Q: What does PET-OMat-S (machine-learned potential) give for Co$_{2}$NiPd [Pmm2, orthorhombic]?
A: The enthalpy of mixing ΔH$_{mix}$ from the P$\bar{6}$m2 end members CoNi and CoPd is 15.99 meV atom⁻¹.